DFT results

r2SCAN meta-GGA run on Ni6SbTe2 (I4mm), Se substituting for Te (8-fold site), 1 in 8 finished: lattice constant a = 3.777 Å, c-axis lattice parameter = 18.96 Å, ⟨dNN⟩ (dopant site, 8-fold coordination) = 2.544 Å, lattice volume change on a per-atom basis = -0.773 %
HSE03 run on tetragonal MgLaIrSi2 (100) surface (I-4m2), 8.2 Å thick film (remark: doubtful: it includes the strain energy of another functional's geometry) finished: surface energy per unit area = 1.44 J/m^2
DFT (PBEsol) run on monoclinic MgZn5O6 (100) surface (C2/m), 19.1 Å thick film finished: E_vac − E_CBM = 4.09 eV
DFT (PBEsol) run on tetragonal RuNbO4 (100) surface (P-421m), 7.2 Å thick film finished: N(E) within ~0.2 eV of EF = 0.541 states/eV per atom
SCAN+rVV10 run on CaGeO3 perovskite (Pnma), (001) surface, 5.3 Å film finished: VBM depth below vacuum = 5.35 eV
r2SCAN+SOC run on orthorhombic Au2Cu3Zn3 (Pmmm), neutral zinc antisite on the gold site, 32-atom supercell, referenced to the pure elements (remark: doubtful: it includes the strain energy of another functional's geometry) finished: E_f = 0.37 eV
PBEsol+DMFT run on layered LiNbO2, manganese replacing lithium, with 12.5% manganese finished: largest persistent d-electron local moment in the paramagnet = 4.789 μ_B, instantaneous d-shell moment (maximum over sites) = 4.811 μ_B
r2SCAN meta-GGA run on tetragonal CaCuO2 (P4/mmm), nickel replacing copper, 1/8 substitution (remark: doubtful: the cells may be in different spin or electronic states, so their differences needn't come from the stated change) finished: ΔE_sub = -0.48 eV
DFT-LDA run on WSTe (F-43m), As substituting for S, 1 in 16 (remark: doubtful: the cells may differ in a second way, such as a distortion that only some of them made, so their differences needn't come from the stated change) finished: N(E) within ~0.4 eV of EF = 0.599 states/eV per atom
HSE06 hybrid DFT run on Ni3Fe3Cu2 (Cmmm) finished: bulk modulus B0 = 97 GPa
r2SCAN meta-GGA run on tetragonal La2Ni2Ag (P4/mbm) finished: lattice constant a = 7.523 Å, c-axis lattice parameter = 3.834 Å, density = 7.700 g/cm³, mean nearest-neighbor separation = 2.753 Å, minimum interatomic distance = 2.472 Å
DFT-LDA run on hexagonal Nb4AlC2P (11-20) surface (P-6m2), 7.9 Å thick film finished: N(E) within ~0.2 eV of EF = 0.702 states/eV per atom
HSE12s+SOC run on tetragonal SrScPd2Al (100) surface (I-4m2), 4.3 Å thick film (remark: doubtful: it includes the strain energy of another functional's geometry) finished: surface energy per unit area = 1.00 J/m^2
PBEsol+DMFT run on tetragonal CrFe2GaC (P4/mmm), neutral gallium antisite on the iron site, 30-atom host supercell finished: largest persistent d-electron local moment in the paramagnet = 1.244 μ_B, instantaneous d-shell moment (maximum over sites) = 2.308 μ_B
optPBE-vdW run on tetragonal CaSn2S3 (I4/mmm) finished: electron effective mass = 0.13 mₑ
DFT-LDA run on tetragonal Sc4AsSe4 (I4/m) finished: N(E) within ~0.2 eV of EF = 0.326 states/eV per atom
r2SCAN+rVV10 run on orthorhombic MgVO3 (010) surface (Cmcm), 5.1 Å thick film finished: largest on-site spin moment = 0.762 μ_B
r2SCAN meta-GGA run on tetragonal Ti8N4O (P-4m2), neutral nitrogen monovacancy (site 1 of 3), 26-atom host supercell finished: average outward displacement of the defect's nearest neighbors = 0.055 Å, largest displacement of a host atom = 0.104 Å
r2SCAN meta-GGA run on tetragonal Sc12GaAl3 (P4/mmm), neutral native scandium interstitial, 32-atom supercell, referenced to the pure elements finished: E_f = 3.30 eV
HISS run on orthorhombic CuC2N3 (Cmcm), germanium replacing carbon, 1/12 substitution finished: theoretical width of the largest electronic gap close to EF = 2.134 eV, theoretical energy of the lowest unoccupied state relative to the highest occupied state = 2.134 eV
DFT-LDA run on hexagonal Ni2Ge (P63/mmc), tin replacing germanium, 1/12 substitution finished: N(E) within ~0.4 eV of EF = 0.586 states/eV per atom
PBEsol+DMFT run on monoclinic Fe8Al2Si (100) surface (C2/m), 5.0 Å thick film finished: largest persistent d-electron local moment in the paramagnet = 2.141 μ_B, instantaneous d-shell moment (maximum over sites) = 2.513 μ_B
r2SCAN meta-GGA run on rhombohedral Pd3Pb2Se2 (R-3m), neutral selenium monovacancy, 28-atom host supercell finished: average outward displacement of the defect's nearest neighbors = -0.051 Å, largest displacement of a host atom = 0.211 Å
DFT (PBEsol) run on tetragonal Ni9Ge2As (P4/mmm), neutral germanium antisite on the nickel site (site 4 of 4), 48-atom supercell, referenced to the pure elements finished: E_f = 1.31 eV
SevenNet-l3i5 (machine-learned potential) run on tetragonal Rb3O4F (I4/mmm) finished: volume per atom = 21.8 Å³ per atom
r2SCAN meta-GGA run on MgNiSi (P4/nmm), neutral Si-on-Mg antisite, 48-atom cell finished: average outward displacement of the defect's nearest neighbors = -0.084 Å, largest displacement of a host atom = 0.256 Å
r2SCAN meta-GGA run on trigonal TiNb3C2P2 (P3m1) finished: lattice constant a = 3.276 Å, c-axis lattice parameter = 11.51 Å, density = 6.405 g/cm³, mean nearest-neighbor separation = 2.294 Å, minimum interatomic distance = 2.182 Å
optB88-vdW run on hexagonal ScRh6P4 (P-6), ruthenium replacing rhodium (11-fold site), 1/18 substitution (remark: doubtful: it includes the strain energy of another functional's geometry) finished: ΔE_sub = 0.21 eV
r2SCAN+SOC run on cubic CaScZnGa (110) surface (F-43m), 12.2 Å thick film finished: vacuum work function = 3.37 eV
SevenNet-0 (machine-learned potential) run on orthorhombic Ag2GeTe3 (Imm2) finished: min. optical phonon freq. at Γ (imag. as negative) = 23.22 1/cm
rVV10 run on Mo2Se3Te (Pm) finished: volume per atom = 23.1 Å³ per atom
DFT (PBEsol) run on Zr5InPb3 (P63/mcm), Sc substituting for Zr (7-fold site), 1 in 20 finished: N(E) within ~0.4 eV of EF = 0.710 states/eV per atom